Computed values

DFT-PBEsol gives the Pd3Si-terminated Fe2P-type Pd2Si(0001) / 7.4 O atoms per nm² / Pd3Si2-terminated Fe2P-type Pd2Si(0001) junction (listed from the bottom up, close-packed rows parallel, the two leads aligned) (remark: the same calculation in r2SCAN missed its lab check; an idealized interface; the parted faces rebuild; a lower structure may exist) a work of separation W$_{sep}$ at the weakest plane of 2.10 J m-2.